Computed values

Within r2SCAN, MnAl₃As₄ in P4̄3m, No. 215 is found to have a formation energy of -0.47 eV/atom.
GdBi₁₀CrGe₁₂Te₃₆ in C2, No. 5 was studied in r2SCAN+rVV10, where its formation energy equals -0.25 eV/atom.
Sr16AgAu28 in P2/m was studied in r2SCAN+rVV10, where its formation energy equals -0.71 eV/atom.
Ti2Os3Si in Cmmm was studied in PBEsol, where its formation energy equals -0.64 eV/atom.
AuHf₄Te₈ in P3̄m1, No. 164 was studied in r2SCAN, where its formation energy equals -0.82 eV/atom.
Within r2SCAN, NaHoTi₂O₆ in Pm, No. 6 (non-spin-polarized) is found to have a formation energy of -3.35 eV/atom.
K2(NO2)(NO3) in P-1 was studied in r2SCAN, where its formation energy equals -1.02 eV/atom.
Within HSE06, trirutile nickel antimonate is found to have a formation energy of -1.47 eV/atom.
VMn₄Co₁₄ in P1̄, No. 2 was studied in r2SCAN, where its formation energy equals -0.11 eV/atom.
Within r2SCAN+rVV10, VTc₂Ge in Fm3̄m, No. 225 is found to have a formation energy of -0.38 eV/atom.
Ni₁₂Ge₃Te₂ in I4̄m2, No. 119 was studied in r2SCAN+rVV10, where its formation energy equals -0.18 eV/atom.
Within r2SCAN+rVV10, Ba₅Ru₂O₉(O₂) in C2/c, No. 15 is found to have a formation energy of -2.34 eV/atom.
MgInAlAs₂Te in Cc, No. 9 was studied in r2SCAN+rVV10, where its formation energy equals -0.60 eV/atom.
MoCd₈As₁₅ in P1, No. 1 was studied in r2SCAN+rVV10, where its formation energy equals 0.02 eV/atom.
Within r2SCAN, Y₃O₄ in R3̄m, No. 166 is found to have a formation energy of -3.50 eV/atom.
Pd₃Ti₂Ta₂O₁₂ in C2/m, No. 12 was studied in r2SCAN+U, where its formation energy equals -2.31 eV/atom.